Simulation summary

Crystal & System & Theory & Result \\
\hline
gaseous GeEtCl2 & name: dichloro(ethyl)germanium & ωB97M-V//ωB97X-D3(BJ) & germanium 4p content of the orbital containing the added electron in the relaxed negative ion 37 %; germanium 4s content of the orbital containing the added electron in the relaxed negative ion 20 %; chlorine 3p content of the orbital containing the added electron in the relaxed negative ion 18 %; carbon 2p content of the orbital containing the added electron in the relaxed negative ion 17 %; RMS radius of the excess-electron orbital in the relaxed anion 2.0 Å \\
gaseous GeH(OH)2 & name: hydridodihydroxogermanium & ωB97M-V//ωB97X-D3(BJ) & germanium 4p content of the orbital containing the added electron in the relaxed negative ion 47 %; germanium 4s content of the orbital containing the added electron in the relaxed negative ion 22 %; hydrogen 1s content of the orbital containing the added electron in the relaxed negative ion 14 %; oxygen 2p content of the orbital containing the added electron in the relaxed negative ion 14 %; RMS radius of the excess-electron orbital in the relaxed anion 1.8 Å \\
gaseous GeMe2Br & name: bromodimethylgermanium & ωB97M-V//ωB97X-D3(BJ) & germanium 4p content of the orbital containing the added electron in the relaxed negative ion 45 %; germanium 4s content of the orbital containing the added electron in the relaxed negative ion 21 %; carbon 2p content of the orbital containing the added electron in the relaxed negative ion 13 %; bromine 4p content of the orbital containing the added electron in the relaxed negative ion 10 %; hydrogen 1s content of the orbital containing the added electron in the relaxed negative ion 5 %; RMS radius of the excess-electron orbital in the relaxed anion 2.0 Å \\
gaseous GeMeCl & name: chloro(methyl)germanium & ωB97M-V//ωB97X-D3(BJ) & germanium 4p content of the orbital containing the added electron in the relaxed negative ion 90 %; chlorine 3p content of the orbital containing the added electron in the relaxed negative ion 5 %; RMS radius of the excess-electron orbital in the relaxed anion 2.0 Å \\
gaseous GeHF & name: fluorogermylene & ωB97M-V//ωB97X-D3(BJ) & germanium 4p content of the orbital containing the added electron in the relaxed negative ion 94 %; fluorine 2p content of the orbital containing the added electron in the relaxed negative ion 5 %; RMS radius of the excess-electron orbital in the relaxed anion 2.0 Å \\
gaseous GeHBr2 & name: dibromogermyl radical & ωB97M-V//ωB97X-D3(BJ) & germanium 4p content of the orbital containing the added electron in the relaxed negative ion 35 %; bromine 4p content of the orbital containing the added electron in the relaxed negative ion 32 %; germanium 4s content of the orbital containing the added electron in the relaxed negative ion 20 %; hydrogen 1s content of the orbital containing the added electron in the relaxed negative ion 11 %; RMS radius of the excess-electron orbital in the relaxed anion 2.1 Å \\
gaseous Ge(SiH3) & name: (silyl)germanium & ωB97M-V//ωB97X-D3(BJ) & germanium 4p content of the orbital containing the added electron in the relaxed negative ion 92 %; hydrogen 1s content of the orbital containing the added electron in the relaxed negative ion 5 %; RMS radius of the excess-electron orbital in the relaxed anion 2.0 Å \\
gaseous Ge2H4 & name: digermene & ωB97M-V//ωB97X-D3(BJ) & germanium 4p content of the orbital containing the added electron in the relaxed negative ion 85 %; germanium 4s content of the orbital containing the added electron in the relaxed negative ion 10 %; RMS radius of the excess-electron orbital in the relaxed anion 2.4 Å \\
gaseous GeMe2(CF3) & name: dimethyl(trifluoromethyl)germanium & ωB97M-V//ωB97X-D3(BJ) & germanium 4p content of the orbital containing the added electron in the relaxed negative ion 55 %; germanium 4s content of the orbital containing the added electron in the relaxed negative ion 21 %; carbon 2p content of the orbital containing the added electron in the relaxed negative ion 12 %; hydrogen 1s content of the orbital containing the added electron in the relaxed negative ion 6 %; RMS radius of the excess-electron orbital in the relaxed anion 1.9 Å \\
gaseous Ge(SH)2 & name: bis(sulfanyl)germanium & ωB97M-V//ωB97X-D3(BJ) & germanium 4p content of the orbital containing the added electron in the relaxed negative ion 83 %; sulfur 3p content of the orbital containing the added electron in the relaxed negative ion 10 %; RMS radius of the excess-electron orbital in the relaxed anion 2.0 Å \\
gaseous GeClBr & name: bromochlorogermylene & ωB97M-V//ωB97X-D3(BJ) & germanium 4p content of the orbital containing the added electron in the relaxed negative ion 84 %; bromine 4p content of the orbital containing the added electron in the relaxed negative ion 7 %; chlorine 3p content of the orbital containing the added electron in the relaxed negative ion 6 %; RMS radius of the excess-electron orbital in the relaxed anion 1.9 Å \\